Calculated properties

| Crystal | Space group | System | Method | Remark | Magnetization M [μ_B/atom] | experiment |
|---|---|---|---|---|---|---|
| Ti$_{2}$CrN$_{3}$(0 1 0) slab | Immm | 8.3 Å thick | HSEsol | - | 0.4 | - |
| α′-FeCo | - | - | vdW-DF-cx | - | 2.2 | saturation moment per atom 2.4 μB (nearly complete atomic order) |
| double perovskite Ba$_{2}$CaOsO$_{6}$ | - | - | PBE | - | 0.2 | - |
| MnAu2 | I4/mmm | - | r2SCAN | - | 1.4 | saturation moment per atom 1.16 μB (in a saturating field, field-induced ferromagnetic state, above 20 kOe) |
| CrFeAs$_{2}$ | Pmc2$_{1}$ | - | LDA | - | 0.0 | - |
| Ni3Fe | Pmmn | (100) surface, 4.0 Å film | r2SCAN | - | 1.3 | - |
| CoCu$_{2}$(0 0 1) slab | I4/mmm | 16.5 Å thick | PBEsol | - | 0.5 | - |
| marcasite FeTe2 | Pnnm | (001) surface, 9.6 Å film | optB88-vdW | - | 0.3 | - |
| La$_{2}$Co$_{3}$(1 1 0) slab | Cmce | 4.3 Å thick | PBEsol | - | 0.5 | - |
| V2TaNbO8 | C222 | - | r2SCAN | - | 0.3 | - |
| FeCo$_{3}$ | Fm-3m | - | WC | - | 2.0 | - |
| MnPSe$_{3}$ | C2/m | 2D form, thickness of 2 layers | rVV10 | not the ground state | 1.0 | - |